[DFT (r2SCAN)] Na4TlNiO3 (P4/mmm): rigidity modulus = 14 GPa, modulus of elasticity = 39 GPa
[r²SCAN+U] CuGaO(AsO4) (Pnma): formation energy = -1.50 eV atom⁻¹
[DFT (r2SCAN)] ZrO2 (P4/nmm): formation energy = -3.55 eV atom⁻¹; vs expt.: ZrO2 (monoclinic, P21/c): formation enthalpy = -259 kcal/mol, or -3.74 eV/atom (298 K)
[r²SCAN+U] CaMg2VO4 (R-3m): net magnetization = 0.00 μB per atom
[r²SCAN+rVV10] Pd2O(SO4) (I41/a): formation energy = -0.95 eV atom⁻¹
[r²SCAN+rVV10, by a search for non-collinear orders] NiAs-type CrSe: net magnetic moment (non-collinear calculation) = 2.24 μB per formula unit
[r²SCAN+U] Ni3GeO5 (C2/m): calculated direct band gap = 3.23 eV
[DFT (r2SCAN)] Y2PtO5 (P2_1/c): formation energy = -2.68 eV atom⁻¹
[DFT (r2SCAN)] Ni2Pd7Sb(001) slab (C2/m): surface energy per unit area = 1.19 J m-2
[DFT (r2SCAN)] TiMnSi(013) slab (Pnma): work function = 4.26 eV
[r²SCAN+U] Cu5MgO8 (I-4m2): mass density = 5.54 g/cc, formation energy with respect to competing phases = 95 meV per atom
[DFT (r2SCAN)] Ba2NiAlN3 (Pmc2_1): net magnetization = 0.00 μB per atom